DFT results

- monoclinic zirconium(IV) oxide, Cr_Zr, charge +1, spin 1/2, about C1 symmetry, nucleus: Zr with 7 O at 2.06 to 2.31 Å, 3.33 Å from the atom with the most spin: DD-PBE0 on HSE06 geometries net unpaired spin inside the atomic Voronoi polyhedron 0.003 electrons